Calculated properties

- barite-type CrBaO4: HSE06 theoretical band gap 4.20 eV [experiment: band gap = 2.6 eV]
- Ir2PtCoGe2Si6 (space group Pm), (001) plane strained biaxially by -3%: r2SCAN+SOC theoretical band gap 0.00 eV